Calculated properties

| Crystal | Symmetry | System | Theory | Remark | Result |
|---|---|---|---|---|---|
| NbFeNiGa | I-4m2 | - | r²SCAN | - | average volume per atom 13.2 Å³ per atom |
| PbSe2 | I4/mcm, #140 | +0.75% biaxial strain in the (001) plane | LDA | - | energy relative to the unstrained structure 0.867 meV per atom; average in-plane normal stress (+ tensile, − compressive) 0.726 GPa |
| La3InS6 | R3 | - | GGA-PBEsol | - | second-order elastic constant C13 46.23 GPa; second-order elastic constant C33 59.47 GPa; second-order elastic constant C44 16.59 GPa; ν_VRH 0.379; longitudinal acoustic velocity (polycrystalline average) 4.244 km/s; transverse acoustic velocity vT in polycrystalline form 1.875 km/s |
| RhFe2Ta | I4/mmm, #139 | - | GGA-PBEsol | without LO-TO splitting | highest-frequency Γ mode without LO–TO splitting 277 1/cm |
| Sc2BaAs2 | I4/mmm, #139 | - | optB86b-vdW | - | enthalpy of formation -1.11 eV per atom |
| LaAgNiZn | R3m | - | r²SCAN+SOC | - | average volume per atom 20.3 Å³ per atom |
| ordered In0.2Ga0.2Al0.6N | R3m, #160 | - | r²SCAN | - | average volume per atom 11.6 Å³ per atom |
| RhLiRb2Br6 | P-3m1, #164 | +3% uniaxial strain along [11-20] | DD-r²SCANH | - | theoretical energy band gap 4.29 eV |